Compound  Space group  Case  Method  Calculated widest band gap in the vicinity of the Fermi level [eV]  Calculated energy of the lowest unoccupied state relative to the highest occupied state [eV]  net spin magnetisation per cell [Bohr magnetons]  Largest atomic spin magnetic moment [Bohr magnetons]
CsMg4P2As  P4/mmm, #123  Ge_As, 1 in 4  B1WC  1.263  0.000  1  0.199